Computed values

Crystal  Symmetry  System  Method  Result
HfSnS2Se2  P-3m1, No. 164  -  PBE0  calculated band gap 1.46 eV
Rh2In2Sn  P-3m1, No. 164  (0001) biaxial strain, ε = +3%  BLYP  volume 22.3 Å³ per atom